First-principles data

crystal & symmetry & theory & remark & result \\
\hline
LaBi (lanthanum bismuthide) & P4/mmm & hybrid DFT (HSE06) & doubtful & DOS within ~0.2 eV of E_F 0.462 states/eV per atom; average band velocity magnitude at E_F 2.406 10⁵ m/s \\
TaRh3 & P6_3/mmc & DFT (r2SCAN) & - & crystal density 14.09 g/cm3; mean NN distance 2.710 Å; lattice constant a 5.497 Å; lattice constant c 4.410 Å; ⟨d_NN⟩ (Ta site, 12-fold coordination) 2.739 Å \\